alpha-germanium selenide, Arᵢ defect | HSE (remark: this charge state isn't settled) | nearest-neighbour Ar–Ge distance, charge state +1: 2.80 Å